Calculated properties

lone Ni adatom on stepped Pd(111) at the B step (triangular microfacet); PBEsol; distance to the nearest Pd atom (at the step's foot) 2.37 Å; Bader charge (at the step's foot) 0.27 e; magnitude of its Hirshfeld spin moment (at the step's foot) 0.95 μB